Calculated properties

Q: What does GFN1-xTB (tight binding) give for Ti4C3N in Pm-3m, #221 (under biaxial strain of -0.8% in the (001) plane)?
A: The strain-induced change in total energy is 1.756 meV atom⁻¹ and the direction-averaged in-plane stress σip (positive for tension) is -4.058 GPa.

Task: estimate the CHGNet 0.3.0+D3(BJ) (machine-learned potential) result for rubidium cadmium fluoride in Pm-3m, #221 (under biaxial strain of -2.25% in the (110) plane).
Answer: strain-induced change in total energy 4.164 meV atom⁻¹ and direction-averaged in-plane stress σip (positive for tension) -1.820 GPa